First-principles data

compound	symmetry	system	functional	electron affinity χ [eV]
SnI2O6F2	P21, No. 4	two-dimensional structure, 1 layer	HSE06+D3	3.21